When Cd2Si2PSb3 (C2) is calculated with HSE06, the atomic volume is 27.7 Å³ per atom.